First-principles data

the reaction Ir(acac)(CO)2* → Ir(CH3C(O)CC(CH3)O)(CO)2* + H* on Ir(211) precovered with 5.5 H per nm², 1.82 nm² cell, acac: acetylacetonate | rev-vdW-DF2 (remark: this method missed its lab check on clean surfaces' barriers; the barrier may be far too high, as the path may not begin at the reactant's lowest pose) | transition-state energy relative to the gas-phase reactant -2.16 eV | change in transition-state energy from the clean surface, with both energies relative to the gas 1.16 eV